harmonic transition-state theory on optB88-vdW//rev-vdW-DF2 gives H transfer from adsorbed HCOOH to the surface, leaving adsorbed COOH, on Ru(0001) already bearing 1.9 MeCp ligands per square nanometer (1.59 nm² cell) (remark: the same calculation in rev-vdW-DF2 missed its lab check on clean surfaces' barriers) a log10 of the forward rate constant in s⁻¹ (200 °C) of 9.9, a log10 of the forward rate constant in s⁻¹ (300 °C) of 10.4, a log10 of the forward rate constant in s⁻¹ (400 °C) of 10.7 and a log10 of the backward rate constant in s⁻¹ (300 °C, per site at unit coverages) of 2.7. harmonic transition-state theory on optB88-vdW//rev-vdW-DF2 gives the reaction MoCp(CO)2(NO)* → MoCp(CO)(NO)* + CO* on Mo(110) precovered with 9.1 CO per nm² (1.75 nm² cell) (remark: the same calculation in rev-vdW-DF2 missed its lab check on clean surfaces' barriers; an adsorbed state may be short-lived; the barrier may be too high, as the path starts above the reactants' lowest state; may be too fast, as any rise to the separated fragments isn't counted) a log10 of the forward rate constant in s⁻¹ (200 °C) of -3.3, a log10 of the forward rate constant in s⁻¹ (300 °C) of -0.3 and a log10 of the forward rate constant in s⁻¹ (400 °C) of 1.8.